| formula | case | theory | remark | result |
|---|---|---|---|---|
| OH-terminated α-cristobalite SiO2(101) with 4.9 single Si-OH groups per nm² | band of the torsion of OH bonded to Hf (one mode per cell) at the reacting site before the step Hf-O-H* + AlMe3 → Hf-O-AlMe2* + CH4 (earlier: HfCl4 binds at O-H and loses Cl as HCl, then H2O replaces the grafted group's Cl with OH, releasing HCl (three times)), 1.6 nm² supercell | rev-vdW-DF2 | such values missed their lab check in r2SCAN+rVV10; less sure, as it couples to atoms that were held | harmonic frequency 419 cm⁻¹ |
| B1 magnesium monoxide | Al incorporated on the Mg sublattice paired with the H interstitial, charge 0, Cs symmetry, local vibrational mode: the highest of 4 | PBEsol at r2SCAN's lattice | - | harmonic wavenumber for a supercell of 78 lattice sites with single-k-point sampling 1789 cm⁻¹ |
| p(2×2)-O on Ru(0001) at a quarter monolayer in hcp hollows | band of the symmetric C-H stretch of CH3 bonded to N (one mode per cell) at the reacting site after the step SiMe3(NMe2) → SiMe3* + NMe2*, 1.0 nm² supercell | PBEsol | such values missed their lab check in r2SCAN+rVV10; the product may have lower forms | harmonic frequency 2890 cm⁻¹ |
| hydroxylated m-HfO2(001) surface at a bridging OH coverage of 7.6 nm⁻² | band of the antisymmetric Hf-O stretch of O bonded to two Hf and Mo (mixed with the skeletal bend at Mo bonded to Cl and five O; skeletal bend at Hf bonded to seven O; one mode per cell) at the reacting site after the step O-H* + MoO2Cl2 → O-MoO2Cl* + HCl, 1.1 nm² supercell | rev-vdW-DF2 | such values missed their lab check in r2SCAN+rVV10; the product may have lower forms; less sure, as it couples to atoms that were held | harmonic frequency 641 cm⁻¹ |